We ran rev-vdW-DF2 on the tetragonal intermetallic MgW4Ir5(110) surface (space group P4/mmm) (3.9-Å-thick slab) and found that its DOS within ~0.2 eV of E_F is 0.918 states/eV per atom.
We ran MS-PBEl on the (100) facet of tetragonal YPd2Si2 (yttrium palladium silicide) (space group I4/mmm) (12.3-Å-thick slab) and found that its DOS within ~0.2 eV of E_F is 0.588 states/eV per atom.
We ran r2SCAN meta-GGA on the (010) surface of ZrTaC2 (space group Pmmn) (6.8 Å film) and found that its DOS within ~0.2 eV of E_F is 0.284 states/eV per atom.
We ran vdW-DF3-opt2 on the tetragonal intermetallic Ti2CrRh(110) surface (space group P4/mmm) (4.2-Å-thick slab) and found that its DOS within ~0.2 eV of E_F is 1.485 states/eV per atom.
We ran DFT (PBEsol) on the (0001) surface of Pd3AuBi6Sb2 (space group R-3) (4.0 Å film) (remark: doubtful: the cells may differ in a second way, such as a distortion that only some of them made, so their differences needn't come from the stated change) and found that its DOS within ~0.2 eV of E_F is 0.465 states/eV per atom.
We ran r2SCAN meta-GGA on a (10-10)-oriented film of intermetallic FePt2 (around 13 angstroms thick, outermost iron swapped out for manganese) and found that its DOS within ~0.2 eV of E_F is 0.619 states/eV per atom, its spin polarization near the Fermi level is -44.79 % and its maximum atom-resolved spin moment is 4.237 Bohr magnetons.
When the orthorhombic intermetallic Zr2Sn(100) surface (space group Pnma) (11.8-Å-thick slab) is calculated with HISS, the DOS within ~0.2 eV of E_F is 0.708 states/eV per atom.
We ran GAM on the orthorhombic intermetallic V3W3Cr2(010) surface (space group Immm) (6.4-Å-thick slab) and found that its DOS within ~0.2 eV of E_F is 1.195 states/eV per atom.